| formula | symmetry | functional | result |
|---|---|---|---|
| SrRhAl4Si2 | P4/mmm | r²SCAN | ε_2^inter(3 eV) 18; ε_2^inter(5 eV) 8.8 |
| K₂SbB₃O₈ | P2₁/c | r²SCAN | average atomic basin volume of potassium from Bader analysis 19.4 Å3; average atomic basin volume of antimony from Bader analysis 8.8 Å3; average atomic basin volume of boron from Bader analysis 1.5 Å3; average atomic basin volume of oxygen from Bader analysis 15.3 Å3 |